Calculations on Tl<sub>3</sub>BaSr<sub>8</sub>PdNb<sub>11</sub>O<sub>40</sub> in Pm, #6 with r²SCANh yield a ρ of 5.85 g/cm^3 and an E<sub>hull</sub> (compound itself excluded from the hull) of 16 meV/atom. With optB86b-vdW, we obtain for MnTa<sub>2</sub>F<sub>12</sub> in R-3, #148 (remark: the magnetic order is undecided) a maximum local moment m<sub>max</sub> of 4.20 Bohr magnetons, a saturation magnetisation μ_0M_s of 0.27 T and an energy advantage of parallel spin alignment over the best alternative arrangement of -1 meV per magnetic atom. Calculations on CsPt<sub>4</sub>Ga<sub>3</sub> in P4/mmm, #123 (face: (0 0 1)) with r²SCAN+rVV10 yield an area fraction of {001} facets in the Wulff shape of 46 %. Calculations on the (0001) face of Mn<sub>2</sub>Co<sub>8</sub>Pt<sub>10</sub>B in R-3m, #166 with DFT-r2SCAN yield an E<sub>vac</sub> − E<sub>F</sub> of 5.00 eV.